DFT results

compound & symmetry & case & functional & remark & result \\
\hline
cubic InP & No. 216 & $\mathrm{O_{P}}$–$\mathrm{S_{P}}$ center, charge +1, spin 1/2, about Cs symmetry, nucleus: In with 1 O at 2.31 Å and 3 P at 2.56 to 2.58 Å, 3.73 Å from the atom with the most spin & HSE06 & this charge is never the stable one; the isotropic part lacks core polarization & A(¹¹⁵In) principal value (smallest in magnitude) 382 MHz; intermediate-magnitude principal value of the ¹¹⁵In hyperfine tensor 382 MHz; largest-magnitude principal value of the ¹¹⁵In hyperfine tensor 451 MHz \\
Y/Nb co-substituted Pca2₁ HfO$_2$ (Y on 6.25% of cation sites, Nb on 6.25% of cation sites) & - & (001) layer under equibiaxial strain of 0%, one Hf$_{28}$Y$_2$Nb$_2$O$_{64}$ special quasi-random cell, domain-wall-free polarization reversal through the tetragonal phase & r2SCAN & not checked against measurements & polarization switching barrier 65.2 meV per formula unit; end-point energy difference of the switching path (final minus initial) at fixed dopant arrangement -3.1 meV per formula unit; P$_{sp}$ (half the switching charge along c) 51.4 μC/cm² \\
unpassivated θ-TaN(0001), Ta-terminated & - & ordered monolayer of the amine C8H19N (R-NH2 → RNH2*, R = octyl), packing density 3.84 molecules/nm², 2 per supercell & optB88-vdW on rev-vdW-DF2 geometries & not checked against measurements; noisy by about 0.05 eV & work function of the surface without the monolayer 5.26 eV \\
InGaZnO$_4$ in a low-density amorphous state at 5.53 g/cm³ & - & O atom (bonded to 2 In, 1 Ga and 1 Zn; 3.93 Å from the defect) at an O vacancy with one H 2.7 Å away (charge -1; as H on metal; the missing O was bonded to 2 In and 1 Zn; the metals nearest to the vacant site are Zn at 1.7 Å, In at 1.7 Å, In at 2.3 Å, Zn at 3.2 Å and In at 3.3 Å) & HSE06 on r2SCAN geometries & such values missed their lab check; a learned potential made the glass; metals trap two of the electrons, and in HSE06 such forms are almost never as stable as charge +1 & ¹⁷O quadrupolar coupling constant C_Q 1.48 MHz \\
nitrided SiO2 on Si(001) & - & Si dangling bond (backed by three Si, a centre of the Pb family) near the interface, 1.0 Å into the Si from interface 1, total charge 0, reaction: Si• + H2 → Si-H + H & r2SCAN & one path at one site in one model; the same calculation in HSE06 missed its lab check & reaction energy ΔE$_r$ with non-interacting reactants and non-interacting products 1.44 eV \\
C dangling bond on a hollow-site C adatom back-bonded to three Si, near the interface of SiO$_2$ with the polar (0001) and (000-1) faces of 4H-SiC (model 3) & - & 0.5 Å into the amorphous SiO2 from interface 1, the Si face, (0001), of 4H-SiC against SiO2, total charge 0, reaction: C• + H2 → C-H + H & r2SCAN & one path at one site in one model; the reactants have a lower arrangement; the same calculation in HSE06 missed its lab check & energy of the initial state with respect to the neutral dangling bond plus free H$_2$ 0.36 eV \\
a 2-atom Nb cluster on α-cristobalite SiO2(101) with 4.9 F per nm² & - & unreacted with the surface & HSE06+D3(BJ)//r2SCAN+rVV10 & the same calculation in r2SCAN+rVV10 missed its lab check; rests on an intact structure that is metastable against reacting with the surface; the flat form isn't level & heaped or upright form energy, taken relative to the flat-lying form 0.77 eV \\
Nd-doped polar orthorhombic HfO$_2$ (Pca2₁) with Nd on 6.25% of cation sites and charge-compensating vacancies on 1.56% of O sites & - & (111) layer under equibiaxial strain of -2%, one Hf$_{30}$Nd$_2$O$_{63}$ special quasi-random cell, domain-wall-free polarization reversal through the tetragonal phase & HSE06 on r2SCAN+rVV10 geometries & 4f levels left out & calculated band gap (at the transition state) 5.20 eV \\
clean Ir(111) surface & - & band of the C-H stretch of CH bonded to two C and Co (5 modes per cell) at the reacting site after the step CoCp(CO)2 → Co(C5H5)(CO)* + CO*, 1.0 nm² per periodic cell & r2SCAN+rVV10 & the product may have lower forms & average bond length for the stretching mode 1.081 Å; axial component of the bond's Cartesian interatomic force constant 34.1 eV/Å² \\
MoN & No. 62 & bound P–vacancy pair, with the vacancy on the Mo site,, P coordination: 3 N, incl. E$_f$(V_Mo) vs. elemental Mo, P source: P2 gas & r2SCAN+rVV10 on rescaled r2SCAN geometries & not checked against measurements; the defect's cell may have distorted, which slightly raises its energy & solution energy without ZPE correction 2.57 eV; ΔE$_{sol}$ (with r2SCAN ZPE correction) 2.61 eV \\
reaction Al(CH3CH(CH2)CH3)2(iPr-amd)* → Al(CH3CH(CH2)CH3)(iPr-amd)* + CH3CH(CH2)CH3* on Al-terminated Ni2Al3(10-11) & - & iPr-amd: N,N'-diisopropylacetamidinate & harmonic transition-state theory on rev-vdW-DF2 & this method missed its lab check on barriers & log10 k$_{fwd}$ (s⁻¹) at 200 °C 6.2; log10 k$_{fwd}$ (s⁻¹) at 300 °C 7.4; log10 k$_{fwd}$ (s⁻¹) at 400 °C 8.2; log10 of the reverse rate constant in s⁻¹ at 300 °C, per site at unit coverages -4.8; log10 of the reactive sticking probability at 300 °C -0.6 \\
rhombohedral Bi$_2$Se$_3$ & No. 166 & $\mathrm{Ag_{Bi}}$ defect, μ$_i$ = μ$_i$(pure element) for every species & HSE06 & not checked against measurements & energy of defect formation with the Fermi level at the gap centre 1.11 eV; stable charge state q at midgap E$_F$ -2 e; E$_{form}$ at the VBM (q = -2) 1.94 eV \\
glassy GeSe$_2$ & - & one HCl molecule, most favorable site in one cell, center to nearest glass atom 3.35 Å before insertion, shortest contact after insertion 2.35 Å for H–Se & PBE0-D3(BJ) on r2SCAN+rVV10 geometries & not checked against measurements; a learned potential made the glass & energy of solution from the gas phase (negative if energetically favourable) -0.39 eV \\
Cl-doped MgZnO$_2$ (Pmc2₁), 6.25% Cl_O, 2.6×10²¹ cm⁻³ & - & ordered alloy, periodic array of neutral dopants, site beside 2 Mg and 2 Zn, at the undoped r2SCAN lattice, site symmetry m, no spin-orbit coupling & r2SCAN & the same calculation in HSE06 missed its lab check; another form is close in energy, and other methods may prefer it & rigid-band optical effective mass of the undoped host along the a axis at the same electron density 0.591 mₑ; electron optical effective mass along b from the rigid bands of the pristine host at equal carrier density 0.612 mₑ; optical effective mass along the c axis (undoped host, rigid bands, same electron concentration) 0.599 mₑ \\
m-O$_2$Zr & - & $\mathrm{As_{O}}$ defect, oxygen site having 3 zirconium neighbours, mean distance 2.09 Å, excess of spin-up over spin-down worth 0 μB at charge +3 and 1 μB at charge +2, charge +3 relaxed to a metastable form & HSE06 & it has rearranged away from the named sites; one charge is never the lowest (negative U); such barriers missed their lab check, and real ones can be far lower & classical electron capture barrier at charge +3 from the configuration coordinate diagram 0.59 eV; Marcus barrier height for electron trapping at the defect with charge +3 0.13 eV \\
CdTe & No. 216 & under uniaxial compression along [111], all other stress components relaxed & r2SCAN & past the first instability in r2SCAN & true stress in compression at 26% strain 9.73 GPa; true stress in compression at 28% strain 10.1 GPa; true stress in compression at 30% strain 10.1 GPa \\